First-principles data

| crystal | system | method | remark | barrier to permeation (highest point of the easiest path through the glass, relative to the free gas) [eV] | barrier to diffusion (highest point of the easiest path through the glass, relative to the lowest site) [eV] |
|---|---|---|---|---|---|
| organosilicate glass (SiCOH) with CH2 as a quarter of its bridges (modelled as Si32C16O48H32) | one HF molecule, at one cell's bottleneck, in a ring of 7 Si, 1 C and 6 O atoms, centred 2 Å from the nearest atom of the undisturbed glass, closest contact H to O 1.45 Å | r2SCAN on r2SCAN+rVV10 geometries | not checked against measurements; the glass is a bond-switching model | 0.33 | 0.78 |